First-principles data

Compound	System	Method	Remark	Relaxation volume for q = +2, EF at the VBM [Å³]	Relaxation volume in charge state +2 with the Fermi level at the conduction band minimum [Å³]	Formation energy shift per percent of tensile biaxial (001) strain, q = +2, at EF = EV [meV/%]	Strain derivative of the defect formation energy for uniaxial stress along [100] (tensile strain positive), charge state +2, EF at the VBM, minimum over defect orientations [meV/%]	Formation energy change per unit tensile strain under [100] uniaxial stress, highest value over orientations, q = +2, EF at the valence band maximum [meV/%]
hafnon (hafnium silicate)	missing O atom, lowest-energy configuration for each charge state	DFT-r2SCAN	not checked against measurements	1.9	9.8	-45	-105	62